First-principles data

[N12-SX] FrCsAgAlCl6 in F-43m: computed energy gap = 3.63 eV
[r2SCAN] Lu1 N1 O2 Ti1 in I2_12_12_1, orthorhombic: frequency of the lowest Γ-point optical mode (negative values denote imaginary frequencies) = -32.27 1/cm, mean electronic dielectric constant ε_∞ = 7.131, n_avg (long-wavelength limit, mean over directions) = 2.671
[PBEsol] Cd1 Pb2 Sn1 Te4 in R3m, rhombohedral, +2% uniaxial strain along [0001] (remark: without LO-TO splitting): highest optical phonon frequency at Γ = 129 1/cm
[PBEsol] Ni1 Pd1 Sn4 in P4/mmm, tetragonal: ΔH_f = -0.33 eV per atom
[rVV10] Br1 I1 S2 V1 in P-1, triclinic: frequency of the lowest Γ-point optical mode (negative values denote imaginary frequencies) = 62.90 1/cm
[r2SCAN] I6 La1 Rb1 Tl2 in R3, rhombohedral: frequency of the lowest Γ-point optical mode (negative values denote imaginary frequencies) = 21.98 1/cm
[PBEsol] Hf1 O8 P2 Sr1 in C2/m, monoclinic (remark: doubtful): harmonic mean of the directional hole effective masses = 5.013 mₑ
[PBEsol] Al1 Lu1 O3 in R32, rhombohedral: computed energy gap = 4.09 eV
[HSE06] Au1 Na1 in Fm-3m, cubic: D_calc = 6.632 g/cc, mean distance to the closest neighbouring atom = 3.020 Å, cell length a = 6.039 Å, mean bond length between the Na site and its 6 nearest neighbours = 3.020 Å
[PET-OMat-S (machine-learned potential)] Au3 Bi1 Sb2 Sn6 in C2/m, monoclinic, -0.75% uniaxial strain along [001]: E_strain = 0.296 meV atom⁻¹, applied uniaxial stress (σ > 0 for tension) = -0.453 GPa
[PBEsol] Ca1 Cd2 Mg1 O4 in Cmmm, orthorhombic: volume per atom = 12.3 Å³ per atom
[r2SCAN] Ta1 Ti3 Zn2 in P-3m1, trigonal: D_calc = 7.874 g/cc, mean distance to the closest neighbouring atom = 2.650 Å, cell length a = 4.504 Å, unit-cell edge length c = 5.465 Å, mean bond length between the Zn site and its 11 nearest neighbours = 2.811 Å